r2SCAN+SOC gives the (10-10) surface plane of Y3RhAl3Sn2 (space group P-62m) (film thickness 18.6 Å) an electronic DOS in a window of about ±0.2 eV centered on the Fermi energy of 0.347 states/eV per atom.